Calculated properties

## pristine NiSi(010) in the Pnma setting with b as the smallest lattice parameter, surface Ni atom (bonded to 5 Si, and to Al of the adsorbate; 0.2 Å below the adsorbate-free surface's top heavy atom) beside intact adsorbed AlMe2(OiPr), surface coverage 0.44 nm⁻²
PBEsol ΔSCF on r²SCAN+rVV10 geometries results
remark: its lab check passed, but had no case like this; the thin slab distorts; the surface is metastable, as it has a lower form; its calibration, in a metal, may not carry over; at best metastable, as a reacted form is lower
Ni 2p3/2 binding energy (referenced to the Fermi level, calibrated to one measured line): 853.40 eV